compound & symmetry & case & functional & remark & result \\
\hline
decomposition of surface-bound SiHCl to surface-bound SiH and chlorine adatom on Rh(211) & - & - & RPBE//rev-vdW-DF2 & not checked against measurements & reaction energy with each species adsorbed separately -1.22 eV \\
pseudomorphic Pt/Hf(0001) & - & - & r²SCAN+rVV10 & this method missed its lab check on wetting; the slab's magnetism may be an artefact & layer 1 addition energy per atom, relative to the equilibrium bulk metal (negative: wets) -1.33 eV; incremental formation energy per atom of layer 2 vs. unstrained bulk metal 1.03 eV; incremental formation energy per atom of layer 3 vs. unstrained bulk metal 0.49 eV; first-monolayer wetting energy per unit area relative to the bulk metal (negative = wetting) -2.43 J/m^2; −E_ads per atom for the first monolayer, relative to free atoms (positive = bound) 7.44 eV; subsurface burial energy of the first monolayer, per atom (negative if burial is favored) 0.17 eV \\
TaSi₂ (tantalum disilicide) & P6₂22 & stoichiometric crystal & RPBE + transition-state theory with r²SCAN vibrations & the same calculation in r2SCAN missed its lab check on diffusion in compounds; a lower path may exist & local Arrhenius slope −kB ∂ln D/∂(1/T) at 300 °C for net-transport, non-tracer D of Ta within the basal plane 5.79 eV; log10 D of Ta (D in cm²/s, net transport, not tracer) at 100 °C, perpendicular to the c axis -78.4; log10 D of Ta (D in cm²/s, net transport, not tracer) at 300 °C, perpendicular to the c axis -51.1; log10 D of Ta (D in cm²/s, net transport, not tracer) at 400 °C, perpendicular to the c axis -43.6 \\
slab model of the orthorhombic Pca21 HfO₂ (111) surface (free-standing, 3 cation layers) & - & polar axis c, with 1 × (F⁻ added on the positive face and O replaced by F on the negative face) per 45 Å² cell & one-shot HSE06 on r²SCAN+rVV10 orbitals and geometries & not checked against measurements; the k-mesh can miss a band edge & χ (bulk CBM, P⁺ surface) 2.44 eV; EA (bulk band edge, negative polar face) 1.89 eV \\